First-principles data

compound & space group & case & theory & remark & formation enthalpy [eV] \\
\hline
double perovskite Sr2GdRuO6 & - & neutral Sr_Ru, 40-atom cell, from the pure elements & DFT (PBEsol) & not the ground state & 1.11 \\
rhombohedral Y8Si3Te4Se & No. 166 & neutral Vac_Y (next to 3 Si and 3 Te), 32-atom cell, from the pure elements & HSE06 hybrid DFT & doubtful: it includes the strain energy of another functional's geometry & 4.58 \\
hexagonal LaAuSi & No. 194 & neutral La_i, 24-atom cell, from the pure elements & optPBE-vdW & doubtful: it includes the strain energy of another functional's geometry & 2.48 \\
hexagonal Mg4Pt2GaSi & No. 187 & neutral Vac_Pt (next to 3 Ga), 32-atom cell, from the pure elements & MACE-MPA-0 (machine-learned potential) & - & 3.67 \\
La2Ni3Zn5 & P-4m2 & neutral Ni vacancy (5-fold site), 30-atom cell, from the pure elements & r2SCAN meta-GGA & - & 0.74 \\
tetragonal CaIr2Ge2 & No. 139 & neutral Vac_Ca, 25-atom cell, from the pure elements & PET-OMAD-S (machine-learned potential) & - & 3.08 \\
tetragonal La2AgAu3Sn4 & No. 115 & neutral Vac_Sn (site 1 of 3), 30-atom cell, from the pure elements & DFT (PBEsol) & - & 1.08 \\
trigonal NbWMoS6 & No. 156 & neutral Nb_Mo, 36-atom cell, from the pure elements & rVV10 & - & -0.66 \\
rhombohedral Ca4MgSe5 & No. 166 & neutral Vac_Ca (site 1 of 2), 30-atom cell, from the pure elements & BEEF-vdW & doubtful: it includes the strain energy of another functional's geometry & 6.35 \\
Hf3Zr2TaN6 & P3m1 & neutral Hf vacancy (site 3 of 3), 48-atom cell, from the pure elements & r2SCAN+rVV10 & - & 2.71 \\
triclinic KZnB3O6 & No. 2 & neutral Vac_O (site 6 of 6), 44-atom cell, from the pure elements & r2SCAN+D4 & - & 6.23 \\
tetragonal Ca2La4As3N2 & No. 139 & neutral Vac_La, 33-atom cell, from the pure elements & DFT-LDA & doubtful: it includes the strain energy of another functional's geometry & 2.60 \\
monoclinic MgZn3Sn2O8 & No. 12 & neutral Vac_O (next to 1 Mg, 2 Sn and 1 Zn), 28-atom cell, from the pure elements & DFT (PBEsol) & - & 4.41 \\
triclinic Pb4Cd3S5Te2 & No. 1 & neutral Vac_S (site 4 of 5), 28-atom cell, from the pure elements & HSE06 hybrid DFT & doubtful: it includes the strain energy of another functional's geometry & 2.06 \\
tetragonal TiRhCu2 & No. 123 & neutral Rh_Ti, 32-atom cell, from the pure elements & WC & doubtful: it includes the strain energy of another functional's geometry & 1.11 \\
YScAgIn & F-43m & neutral Y-on-In antisite, 32-atom cell, from the pure elements & HSE06 hybrid DFT & doubtful: it includes the strain energy of another functional's geometry & 3.26 \\
rhombohedral Nb3N2 & No. 167 & neutral H_i, 40-atom cell, Nb-rich & HSE06 hybrid DFT & doubtful: it includes the strain energy of another functional's geometry & 0.11 \\
trigonal HfNbMo2N4 & No. 156 & neutral Nb_Hf, 32-atom cell, from the pure elements & MS-PBEl & doubtful: it includes the strain energy of another functional's geometry & 0.86 \\
Sc8Se3S4 & C2/m & neutral Sc vacancy (next to 3 S and 2 Se), 30-atom cell, from the pure elements & HSE06 hybrid DFT & doubtful: it includes the strain energy of another functional's geometry & 0.81 \\
orthorhombic TaNb2W4Mo & No. 47 & neutral Vac_Ta, 32-atom cell, from the pure elements & DFT (PBEsol) & - & 3.88 \\
hexagonal Mg14YMn & No. 187 & neutral Y_Mg (next to 10 Mg, 1 Mn and 1 Y), 32-atom cell, from the pure elements & r2SCAN meta-GGA & doubtful: it includes the strain energy of another functional's geometry & 0.03 \\
Hf4SSe3Te4 & Pm & neutral Hf vacancy (site 2 of 4), 24-atom cell, from the pure elements & SCAN+rVV10 & doubtful: it includes the strain energy of another functional's geometry & 4.80 \\
trigonal HfSn2S6 & No. 164 & neutral Li_i, 36-atom cell, from the pure elements & PET-OMat-S (machine-learned potential) & doubtful: it includes the strain energy of another functional's geometry & -1.72 \\
G-phase Ti6Co7Al16 & - & neutral Co_Ti, 29-atom cell, from the pure elements & BLYP & doubtful: it includes the strain energy of another functional's geometry & -0.32 \\